Relaxed structures from a DFT study of Na on Cd's site at the perfect screw dislocation in CdTe (F-43m)

They can include metastable forms and reference structures, such as a clean host or a free molecule. Learned potentials proposed many of the starting structures, and made any amorphous part.

The defect in the dipole's cell (Cd287NaTe288, charge -1), relaxed in r2SCAN:
576
Lattice="24.4714 -22.6404 2.3182 23.7863 22.6404 -2.3204 0 0 18.5481" pbc="T T T"
Cd 33.036 11.836 -0.917
Cd 30.347 8.059 -0.802
Cd 16.938 11.74 -0.839
Te 16.93 14.576 -0.78
Te 27.68 7.094 -0.669
Cd 22.308 7.989 -0.652
Te 22.294 10.825 -0.664
Te 30.362 10.895 -0.739
Cd 24.968 11.788 -0.64
Te 24.955 14.625 -0.475
Cd 19.604 15.514 -0.536
Cd 27.629 15.574 -0.528
Te 19.537 18.343 -0.226
Te 27.57 18.412 -0.243
Cd 22.199 19.316 -0.164
Te 2.274 -0.476 0.227
Cd 30.586 -3.251 0.344
Cd 45.139 0.428 0.33
Cd 4.931 0.5 0.281
Cd 14.458 -3.307 0.487
Te 42.481 -0.561 0.453
Te 10.299 -0.443 0.511
Te 36.061 -4.132 0.595
Te 4.895 3.33 0.55
Cd 39.753 4.186 0.779
Cd 7.56 4.285 0.752
Te 7.561 7.12 0.807
Cd 36.046 -6.967 0.918
Cd 37.05 0.411 0.911
Te 37.072 3.247 1.023
Te 39.733 7.028 0.971
Cd 10.246 8.025 1.081
Cd 12.903 11.823 1.13
Cd 34.381 8.023 1.228
Te 12.945 3.249 1.294
Te 15.606 7.03 1.345
Cd 11.914 -6.971 1.403
Cd 12.92 0.412 1.403
Te 34.393 10.865 1.367
Cd 15.629 4.19 1.537
Te 31.703 7.115 1.5
Te 18.28 10.802 1.489
Te 9.246 -7.961 1.602
Cd 31.694 4.285 1.561
Cd 18.29 7.966 1.555
Te 26.332 10.856 1.647
Cd 28.999 11.815 1.597
Te 11.936 -4.134 1.725
Te 20.991 3.26 1.74
Te 23.652 7.067 1.678
Cd 26.33 8.023 1.654
Cd 20.963 11.744 1.667
Cd 38.589 -3.307 1.83
Te 34.429 -0.443 1.811
Te 29.037 3.309 1.752
Cd 23.662 4.236 1.807
Te 20.944 14.583 1.78
Te 28.985 14.655 1.777
Te 18.357 -0.559 1.864
Cd 23.617 15.541 1.871
Cd 6.445 -3.25 1.975
Cd 21.018 0.43 1.992
Cd 29.069 0.49 2.031
Te 26.406 -0.476 2.092
Te 23.546 18.378 2.135
Cd 26.211 19.343 2.107
Te 23.895 -4.262 2.5
Cd 18.531 -3.342 2.529
Cd 26.557 -3.285 2.535
Te 6.278 -0.455 2.584
Te 46.512 -0.509 2.614
Cd 0.919 0.461 2.566
Te 31.95 -4.196 2.703
Cd 23.997 -18.418 2.835
Cd 23.956 -7.088 2.787
Te 15.878 -4.296 2.812
Cd 34.594 -3.182 2.785
Cd 41.082 0.363 2.817
Cd 8.923 0.525 2.833
Te 21.326 -19.378 2.9
Te 21.29 -8.056 2.859
Te 29.334 -7.98 2.865
Te 23.991 -15.58 2.964
Cd 26.662 -14.616 2.976
Te 26.665 -11.778 2.952
Cd 21.299 -10.89 2.982
Cd 29.337 -10.816 3.035
Cd 32.014 -7.034 3.01
Cd 18.622 -14.675 3.085
Te 18.628 -11.838 3.148
Cd 15.923 -7.117 3.107
Te 38.437 -0.655 3.103
Te 41.084 3.212 3.071
Te 8.915 3.351 3.081
Te 34.702 -11.773 3.249
Te 37.381 -7.976 3.278
Cd 38.391 8.002 3.314
Cd 35.719 4.219 3.376
Te 11.584 7.056 3.424
Cd 13.271 -10.818 3.494
Te 35.718 7.06 3.528
Te 14.23 10.839 3.475
Cd 11.589 4.213 3.577
Cd 14.262 7.998 3.638
Te 13.258 -7.977 3.676
Cd 33.063 11.837 3.708
Cd 40.055 -7.121 3.849
Cd 30.347 8.056 3.83
Cd 16.91 11.741 3.782
Te 14.311 -0.656 3.85
Te 16.96 3.213 3.883
Te 33.046 3.356 3.875
Te 19.633 7.024 3.886
Te 27.696 7.056 3.941
Te 30.399 10.89 3.871
Te 16.933 14.577 3.854
Cd 7.873 -7.044 3.952
Cd 19.633 4.189 4.042
Cd 22.312 7.999 4.004
Te 22.304 10.832 3.985
Cd 25.008 11.754 3.998
Te 40.002 -4.297 4.141
Cd 16.956 0.366 4.135
Cd 33.056 0.535 4.124
Te 25.01 3.292 4.134
Cd 27.687 4.235 4.068
Cd 19.612 15.51 4.115
Cd 27.618 15.563 4.129
Cd 10.454 -3.191 4.178
Te 24.952 14.607 4.174
Te 7.812 -4.199 4.256
Te 22.388 -0.514 4.338
Cd 42.659 -3.349 4.425
Te 30.413 -0.454 4.374
Cd 25.049 0.469 4.39
Te 19.536 18.344 4.408
Te 27.568 18.407 4.4
Cd 22.189 19.34 4.459
Cd 22.542 -3.32 4.8
Te 19.884 -4.298 4.862
Te 27.919 -4.222 4.88
Te 2.273 -0.478 4.864
Cd 4.93 0.499 4.921
Cd 30.583 -3.241 4.983
Cd 45.139 0.432 4.953
Te 25.351 -19.346 5.141
Te 25.307 -8.019 5.117
Cd 14.46 -3.308 5.124
Te 42.481 -0.56 5.088
Te 10.294 -0.448 5.148
Cd 19.964 -18.454 5.234
Cd 28.017 -18.378 5.19
Cd 19.941 -7.121 5.174
Cd 27.976 -7.051 5.165
Te 36.064 -4.134 5.233
Te 4.894 3.329 5.187
Te 28.014 -15.541 5.296
Cd 22.638 -14.658 5.288
Te 22.646 -11.819 5.299
Cd 25.315 -10.854 5.264
Te 19.966 -15.615 5.391
Cd 30.686 -14.583 5.432
Te 30.691 -11.745 5.366
Te 17.275 -8.065 5.418
Te 33.377 -7.963 5.353
Cd 39.751 4.187 5.417
Cd 7.559 4.284 5.39
Te 7.561 7.12 5.444
Cd 17.278 -10.899 5.476
Cd 33.373 -10.805 5.547
Cd 36.05 -6.97 5.556
Cd 37.049 0.412 5.551
Te 39.731 7.028 5.608
Te 37.07 3.248 5.66
Cd 10.246 8.024 5.719
Te 14.6 -11.798 5.792
Cd 12.909 11.82 5.775
Te 12.937 3.242 5.93
Cd 34.368 8.032 5.871
Cd 11.916 -6.971 6.04
Cd 12.915 0.406 6.039
Te 15.592 7.021 5.98
Te 34.375 10.872 6.021
Te 31.688 7.128 6.149
Te 18.23 10.793 6.106
Te 9.252 -7.961 6.24
Cd 15.621 4.182 6.172
Cd 31.685 4.298 6.203
Cd 18.275 7.959 6.188
Cd 26.35 8.025 6.25
Te 26.404 10.811 6.213
Cd 29.011 11.797 6.194
Te 23.66 7.064 6.321
Cd 20.91 11.719 6.311
Te 11.94 -4.133 6.359
Te 34.428 -0.444 6.446
Te 20.992 3.251 6.376
Te 29.026 3.328 6.407
Cd 23.659 4.243 6.441
Te 20.958 14.573 6.414
Te 28.991 14.649 6.421
Cd 38.593 -3.312 6.469
Te 18.356 -0.564 6.499
Cd 23.631 15.57 6.53
Cd 6.441 -3.252 6.616
Cd 21.018 0.424 6.628
Te 26.406 -0.474 6.731
Cd 29.064 0.508 6.675
Cd 26.206 19.354 6.743
Te 23.536 18.415 6.755
Te 23.895 -4.262 7.138
Cd 18.531 -3.347 7.166
Cd 26.557 -3.282 7.173
Te 6.277 -0.455 7.222
Te 46.508 -0.489 7.243
Cd 0.918 0.468 7.202
Te 31.949 -4.195 7.338
Cd 23.955 -7.088 7.425
Te 15.878 -4.299 7.45
Cd 34.595 -3.182 7.421
Te 21.326 -19.375 7.532
Cd 23.997 -18.416 7.468
Te 21.289 -8.056 7.496
Te 29.335 -7.979 7.501
Cd 41.085 0.36 7.455
Cd 8.922 0.525 7.472
Te 23.992 -15.579 7.6
Cd 26.663 -14.615 7.611
Te 26.667 -11.777 7.588
Cd 21.297 -10.89 7.619
Cd 32.015 -7.033 7.645
Cd 18.62 -14.675 7.724
Cd 29.339 -10.816 7.67
Cd 15.922 -7.12 7.745
Te 38.439 -0.658 7.739
Te 41.085 3.21 7.707
Te 8.914 3.35 7.719
Te 18.626 -11.838 7.784
Te 34.706 -11.774 7.889
Te 37.385 -7.979 7.916
Cd 35.717 4.22 8.013
Cd 38.389 8.001 7.95
Cd 13.256 -10.819 8.139
Te 11.584 7.055 8.063
Te 14.239 10.84 8.121
Cd 11.589 4.213 8.216
Te 35.715 7.061 8.163
Te 13.257 -7.977 8.315
Cd 14.263 7.999 8.276
Cd 16.93 11.733 8.437
Cd 33.017 11.834 8.362
Cd 40.061 -7.127 8.488
Te 14.304 -0.665 8.486
Te 16.942 3.193 8.519
Te 33.044 3.357 8.509
Te 19.59 6.98 8.517
Cd 30.321 8.079 8.476
Te 30.346 10.911 8.542
Te 16.94 14.571 8.493
Cd 7.866 -7.043 8.587
Te 27.66 7.106 8.611
Cd 22.25 7.989 8.621
Te 22.179 10.774 8.604
Na 24.949 11.792 8.584
Cd 19.614 4.153 8.676
Cd 27.675 4.285 8.719
Cd 19.624 15.5 8.738
Te 40.007 -4.302 8.779
Cd 10.463 -3.187 8.812
Cd 16.949 0.35 8.771
Cd 33.056 0.535 8.759
Te 25.011 3.298 8.77
Te 24.967 14.736 8.83
Cd 27.61 15.624 8.751
Te 7.824 -4.194 8.89
Te 22.389 -0.51 8.977
Te 30.413 -0.454 9.009
Cd 25.05 0.476 9.027
Te 19.545 18.336 9.048
Te 27.599 18.463 9.032
Cd 42.667 -3.354 9.066
Cd 22.202 19.326 9.105
Cd 22.542 -3.316 9.438
Te 19.885 -4.296 9.501
Te 27.918 -4.222 9.516
Te 2.274 -0.464 9.499
Cd 30.583 -3.242 9.619
Cd 45.142 0.428 9.595
Cd 4.931 0.507 9.557
Te 42.483 -0.563 9.726
Te 25.351 -19.339 9.776
Cd 28.017 -18.374 9.826
Te 25.307 -8.019 9.754
Cd 19.941 -7.12 9.812
Cd 27.976 -7.051 9.801
Cd 14.457 -3.314 9.762
Te 10.299 -0.444 9.785
Te 4.895 3.337 9.824
Cd 19.966 -18.458 9.871
Te 28.014 -15.537 9.932
Cd 22.638 -14.658 9.924
Te 22.646 -11.82 9.935
Cd 25.315 -10.854 9.9
Te 36.066 -4.134 9.869
Te 19.967 -15.618 10.028
Te 30.691 -11.743 10.002
Te 33.378 -7.962 9.989
Cd 7.56 4.289 10.026
Cd 30.687 -14.581 10.068
Cd 17.278 -10.898 10.113
Te 17.276 -8.064 10.056
Cd 39.752 4.185 10.053
Te 7.561 7.124 10.081
Cd 33.373 -10.804 10.184
Cd 36.051 -6.971 10.191
Cd 37.05 0.41 10.186
Te 39.732 7.027 10.243
Te 37.071 3.247 10.294
Te 14.601 -11.799 10.428
Cd 10.247 8.026 10.356
Cd 12.907 11.821 10.411
Cd 34.367 8.03 10.507
Te 12.94 3.245 10.569
Te 15.594 7.024 10.621
Cd 11.912 -6.972 10.678
Cd 12.92 0.409 10.676
Te 34.376 10.872 10.652
Cd 15.624 4.186 10.81
Cd 31.684 4.298 10.838
Te 31.686 7.128 10.778
Cd 18.279 7.965 10.819
Te 18.233 10.798 10.784
Te 9.248 -7.96 10.877
Te 23.659 7.067 10.933
Cd 20.925 11.727 10.905
Cd 28.978 11.802 10.906
Te 11.937 -4.134 11
Te 20.993 3.253 11.013
Te 29.026 3.328 11.037
Cd 26.339 8.063 10.958
Te 26.358 10.85 11.004
Te 28.992 14.658 11.037
Cd 38.596 -3.313 11.104
Te 18.357 -0.562 11.138
Te 34.429 -0.445 11.081
Cd 23.661 4.246 11.076
Te 20.957 14.577 11.059
Cd 23.62 15.606 11.117
Cd 6.471 -3.22 11.246
Cd 21.019 0.426 11.268
Cd 29.064 0.508 11.308
Te 26.406 -0.473 11.367
Te 23.54 18.43 11.429
Cd 26.216 19.361 11.371
Te 23.895 -4.261 11.776
Cd 18.531 -3.345 11.804
Cd 26.557 -3.282 11.809
Cd 0.918 0.468 11.84
Te 46.511 -0.498 11.885
Te 6.292 -0.429 11.859
Te 31.95 -4.195 11.974
Cd 23.998 -18.416 12.106
Te 21.29 -8.056 12.133
Te 29.335 -7.979 12.138
Cd 23.955 -7.087 12.061
Te 15.878 -4.298 12.088
Cd 34.596 -3.183 12.056
Cd 41.087 0.359 12.091
Cd 8.936 0.541 12.109
Te 21.328 -19.378 12.171
Te 23.992 -15.579 12.237
Cd 26.663 -14.615 12.248
Te 26.667 -11.777 12.225
Cd 21.298 -10.89 12.256
Cd 29.339 -10.816 12.307
Cd 32.015 -7.034 12.281
Te 41.086 3.21 12.343
Cd 18.621 -14.677 12.36
Te 18.627 -11.839 12.421
Cd 15.922 -7.119 12.383
Te 38.44 -0.658 12.374
Te 8.92 3.364 12.357
Te 34.704 -11.773 12.526
Te 37.385 -7.978 12.552
Cd 35.719 4.217 12.647
Cd 38.391 8.001 12.585
Te 11.585 7.061 12.702
Cd 13.257 -10.818 12.773
Te 35.718 7.059 12.797
Te 14.228 10.842 12.765
Cd 11.596 4.22 12.854
Cd 14.265 8.002 12.915
Te 13.257 -7.976 12.952
Cd 33.054 11.841 13.003
Cd 40.061 -7.126 13.118
Te 14.313 -0.655 13.125
Te 33.047 3.354 13.142
Cd 30.341 8.066 13.115
Cd 16.908 11.742 13.088
Te 16.928 14.578 13.135
Cd 7.87 -7.038 13.222
Te 16.962 3.214 13.156
Te 19.633 7.027 13.151
Cd 22.312 8.003 13.239
Te 22.307 10.836 13.237
Te 30.388 10.899 13.193
Cd 19.634 4.192 13.308
Te 27.686 7.076 13.26
Cd 25.01 11.769 13.267
Te 40.008 -4.301 13.415
Cd 16.958 0.368 13.408
Cd 33.056 0.532 13.394
Te 25.011 3.296 13.406
Cd 27.684 4.253 13.363
Te 24.951 14.621 13.429
Cd 19.608 15.511 13.363
Cd 27.62 15.573 13.366
Te 7.822 -4.191 13.529
Cd 10.462 -3.183 13.454
Te 22.389 -0.51 13.616
Te 30.412 -0.455 13.643
Cd 42.668 -3.353 13.696
Cd 25.05 0.473 13.665
Te 19.537 18.342 13.688
Te 27.571 18.414 13.665
Cd 22.188 19.341 13.761
Te 19.885 -4.296 14.138
Cd 22.543 -3.317 14.076
Te 2.279 -0.461 14.139
Te 27.918 -4.222 14.153
Cd 45.143 0.425 14.232
Cd 4.936 0.51 14.194
Cd 30.584 -3.242 14.254
Te 25.351 -19.339 14.415
Te 25.307 -8.019 14.391
Cd 19.942 -7.12 14.449
Cd 27.976 -7.051 14.438
Cd 14.461 -3.305 14.398
Te 42.484 -0.563 14.363
Te 10.303 -0.439 14.423
Cd 19.968 -18.459 14.508
Cd 28.017 -18.373 14.464
Cd 25.315 -10.854 14.537
Te 36.066 -4.135 14.505
Te 4.897 3.339 14.463
Te 28.014 -15.537 14.57
Cd 22.639 -14.659 14.561
Te 22.646 -11.82 14.572
Te 30.69 -11.743 14.64
Te 33.378 -7.962 14.625
Te 19.968 -15.619 14.664
Cd 30.686 -14.581 14.706
Cd 17.279 -10.899 14.749
Te 17.276 -8.064 14.693
Cd 39.754 4.185 14.689
Cd 7.562 4.29 14.665
Te 7.561 7.125 14.72
Cd 33.372 -10.804 14.821
Cd 36.051 -6.971 14.827
Cd 37.051 0.408 14.821
Te 37.073 3.245 14.929
Te 39.734 7.027 14.878
Cd 10.247 8.028 14.995
Te 14.601 -11.798 15.062
Cd 34.378 8.028 15.143
Cd 12.901 11.824 15.056
Te 12.947 3.251 15.206
Cd 11.918 -6.967 15.314
Cd 12.924 0.414 15.314
Te 15.607 7.031 15.256
Te 34.39 10.868 15.297
Cd 15.631 4.192 15.447
Te 31.7 7.119 15.417
Te 18.279 10.804 15.402
Te 9.252 -7.955 15.513
Cd 31.694 4.289 15.475
Cd 18.291 7.967 15.456
Cd 20.963 11.747 15.549
Cd 28.999 11.818 15.505
Te 11.941 -4.129 15.638
Te 20.992 3.262 15.649
Te 23.652 7.069 15.577
Cd 26.329 8.03 15.562
Te 26.33 10.863 15.607
Cd 38.595 -3.311 15.739
Te 34.43 -0.447 15.715
Te 29.035 3.318 15.682
Cd 23.663 4.238 15.712
Te 20.944 14.585 15.69
Te 28.986 14.66 15.677
Te 18.358 -0.557 15.775
Cd 23.617 15.546 15.754
Cd 6.445 -3.247 15.882
Cd 21.019 0.432 15.903
Cd 29.067 0.497 15.948
Te 26.406 -0.474 16.005
Te 23.546 18.381 16.048
Cd 26.211 19.346 16.008
Te 23.895 -4.261 16.413
Cd 18.533 -3.341 16.441
Cd 26.558 -3.283 16.447
Te 6.282 -0.451 16.494
Te 46.51 -0.49 16.531
Cd 0.921 0.468 16.478
Te 31.95 -4.198 16.609
Cd 23.997 -18.417 16.744
Cd 23.956 -7.087 16.699
Te 15.879 -4.295 16.725
Cd 34.595 -3.185 16.692
Cd 41.085 0.36 16.727
Cd 8.926 0.529 16.744
Te 21.327 -19.38 16.809
Te 21.29 -8.056 16.77
Te 29.334 -7.98 16.775
Te 23.991 -15.58 16.875
Cd 26.662 -14.616 16.886
Te 26.665 -11.778 16.862
Cd 21.3 -10.89 16.892
Cd 29.337 -10.816 16.943
Cd 32.014 -7.036 16.917
Cd 18.623 -14.677 16.996
Cd 15.924 -7.116 17.02
Te 38.439 -0.657 17.012
Te 41.085 3.211 16.981
Te 8.919 3.355 16.993
Te 18.629 -11.84 17.055
Te 34.7 -11.771 17.166
Te 37.38 -7.976 17.192
Cd 38.397 8 17.222
Cd 35.724 4.214 17.283
Te 11.59 7.06 17.337
Cd 13.268 -10.816 17.412
Te 35.726 7.055 17.433
Te 14.25 10.844 17.394
Cd 11.594 4.217 17.489
Te 13.259 -7.975 17.589
Cd 14.27 8.003 17.551
Cd 40.053 -7.12 17.761
Te 14.312 -0.655 17.763
Te 16.962 3.214 17.794
Te 33.053 3.348 17.78
Te 19.63 7.025 17.793
Cd 7.875 -7.04 17.857
Cd 19.634 4.188 17.95
Cd 16.957 0.367 18.046
Cd 33.06 0.527 18.032
Te 25.012 3.301 18.044
Cd 27.681 4.266 17.99
Te 40.002 -4.297 18.055
Cd 10.457 -3.186 18.089
Te 7.815 -4.195 18.165
Cd 42.66 -3.35 18.336
Te 22.39 -0.506 18.252
Te 30.418 -0.465 18.279
Cd 25.052 0.475 18.302
Cd 22.544 -3.314 18.712
Te 19.886 -4.294 18.774
Te 27.919 -4.225 18.79
Te 25.307 -8.02 19.028
Te 25.351 -19.34 19.053
Cd 19.967 -18.46 19.146
Cd 28.017 -18.374 19.103
Cd 19.944 -7.117 19.085
Cd 27.976 -7.053 19.075
Te 28.013 -15.538 19.207
Cd 22.638 -14.66 19.199
Te 22.645 -11.821 19.209
Cd 25.315 -10.855 19.175
Te 19.967 -15.619 19.302
Cd 30.685 -14.581 19.344
Te 30.686 -11.743 19.278
Te 17.278 -8.063 19.329
Te 33.374 -7.961 19.264
Cd 17.287 -10.897 19.385
Cd 33.366 -10.802 19.459
Te 14.612 -11.8 19.699
